Computed values

1. CaRuCuSi2, (100) film, about 8 Å thick, with Sr for the outermost Ca: DFT (r2SCAN) density of states within about 0.2 eV of the Fermi level 0.549 states/eV per atom
2. CrNb(110) surface in Pm-3m, 4.3 Å thin film: rVV10 density of states within about 0.2 eV of the Fermi level 1.395 states/eV per atom, spin polarisation near the Fermi level -5.37 %, largest spin moment on one atom 1.463 μB
3. Zn2Ni3Ti(110) surface in P4/mmm, 7.7 Å thin film: WC density of states within about 0.2 eV of the Fermi level 0.679 states/eV per atom
4. CoW2 in I4/mcm: DFT-PBEsol density of states within about 0.2 eV of the Fermi level 0.849 states/eV per atom
5. Cu5Au, (10-10)-oriented film, approximately 12 Å in thickness, {11-20}-oriented with respect to the parent hexagonal axes: DFT-PBEsol density of states within about 0.2 eV of the Fermi level 0.293 states/eV per atom
6. Al2GaCuIr2Ti3(010) surface in Amm2, 18.6 Å thin film: vdW-DF-C09 density of states within about 0.2 eV of the Fermi level 0.580 states/eV per atom
7. Ba2TiSe4 in I4/mmm: v2-sregTM density of states within about 0.2 eV of the Fermi level 0.084 states/eV per atom
8. ScRhCoIn in F-43m: r2SCAN+rVV10 density of states within about 0.2 eV of the Fermi level 0.253 states/eV per atom, mean Fermi velocity 3.745 10⁵ m/s